hexagonal K2Mo3S3 in P-6m2
functional: r²SCAN+rVV10
volumetric mass density: 4.37 g/cc
formation energy with respect to competing phases: 82 meV/atom
atomization energy per atom: 4.49 eV per atom
D(EF): 0.42 per eV per atom